Task: estimate the HSE result for N on O's site next to S on O's site in wurtzite ZnO (P63mc) (charge +2, spin 1/2, about C1 symmetry, nucleus: O with 4 Zn at 1.95 to 2.00 Å, 3.85 Å from the atom with the most spin).
Answer: p contribution to the site's PAW-sphere spin magnetisation 0.033 electrons

Q: What does HSE give for F on O's site next to F on O's site in MgO (Fm-3m) (charge +1, spin 1/2, about D2h symmetry, nucleus: O with 6 Mg at 2.10 Å, 4.77 Å from the atom with the most spin, mean of 2 alike) (remark: this charge is never the stable one)?
A: The p contribution to the site's PAW-sphere spin magnetisation is 0.001 electrons.

Q: What does HSE give for the Cu(i)–Mg(Al) complex in sapphire (Al2O3) (charge -1, spin 1/2, about C3 symmetry, nucleus: O with 3 Al at 1.79 to 1.85 Å and 1 Mg at 2.20 Å, 1.79 Å from the atom with the most spin, mean of 3 alike) (remark: this charge is never the stable one)?
A: The p contribution to the site's PAW-sphere spin magnetisation is 0.010 electrons.

Q: What does HSE give for a Co(Zr) center in monoclinic ZrO2 (charge -1, spin 2, about C1 symmetry, nucleus: O with 1 Co at 1.95 Å and 2 Zr at 2.08 to 2.14 Å, 1.95 Å from the atom with the most spin)?
A: The p contribution to the site's PAW-sphere spin magnetisation is 0.134 electrons.